[PET-OMat-S (machine-learned potential)] TiNiGePb [Pmn21] (remark: without LO-TO splitting): top zone-centre optical mode = 282 cm⁻¹
[DFT (PBEsol)] GaInPSb [#160], -1.5% equibiaxial strain in (0001) (remark: without LO-TO splitting): top zone-centre optical mode = 340 cm⁻¹
[DFT (PBE)] C2PtSi2Sn [#44], uniaxially strained by +1% along [100]: a-axis lattice constant = 3.105 Å, unit-cell edge length b = 3.221 Å, lattice parameter c = 17.35 Å, D_calc = 7.541 g/cm³, average nearest-neighbor distance = 2.015 Å, minimum first-shell coordination distance d_min of Pt = 2.388 Å
[DFT (PBEsol)] Fe2OSe [#65], +2% biaxial strain in (001), no Poisson relaxation (remark: doubtful): ΔE vs. the undeformed cell = 10.21 meV atom⁻¹
[DFT-LDA] Ge2HfO8Sn [#35], +2.4% biaxial strain in (010), no Poisson relaxation: electron effective mass = 0.23 m₀
[rev-vdW-DF2] GeSi3C3Sn [P3m1], at 3 GPa: calculated band gap = 0.00 eV
[MACE-MPA-0 (machine-learned potential)] Ni2O6PtTe [#146], uniaxially strained by -2.4% along [11-20]: cell volume per atom = 11.8 Å³/atom
[DFT (PBEsol)] B2CoNi [#38]: a-axis lattice constant = 2.974 Å, unit-cell edge length b = 2.875 Å, lattice parameter c = 7.206 Å, D_calc = 7.507 g/cm³, average nearest-neighbor distance = 1.930 Å, minimum first-shell coordination distance d_min of B = 1.805 Å
[revPBE] O4Y2Zn [#160], -4.5% biaxial strain in (11-20), no Poisson relaxation (remark: doubtful): mh* (harmonic average over directions) = 2.026 m₀
[DFT (PBE)] Co2Ge3Pt4 [#38]: a-axis lattice constant = 3.676 Å, unit-cell edge length b = 10.91 Å, lattice parameter c = 6.553 Å, D_calc = 14.10 g/cm³, average nearest-neighbor distance = 2.439 Å, minimum first-shell coordination distance d_min of Ge = 2.376 Å
[PET-MAD-S 1.6 (machine-learned potential)] O2Zr [#29], +1% equibiaxial strain in (001): ΔE vs. the undeformed cell = 3.047 meV atom⁻¹, mean biaxial stress (tension positive) = 4.168 GPa
[PET-OMat-S (machine-learned potential)] WMo2N3 [P-6m2]: bulk modulus = 348 GPa
[PET-OMat-S (machine-learned potential)] CHf4N3 [#65], uniaxially strained by -1.5% along [010]: cell volume per atom = 11.8 Å³/atom
[DFT (PBE)] CdCoO2 [#115], uniaxially strained by +1% along [110] (remark: doubtful): density of states N(E) averaged over approximately EF ± 0.4 eV = 0.484 states/eV per atom
[optB88-vdW] MgO2Zn [#156], ordering with P3m1 symmetry, 17% of pairs unlike: configurational energy relative to the ordered P3m1 structure containing 33% unlike pairs = 1.929 meV atom⁻¹
[rev-vdW-DF2] ReSe4Sn [#156], under 2 GPa: magnetic moment = 0.14 Bohr magnetons per atom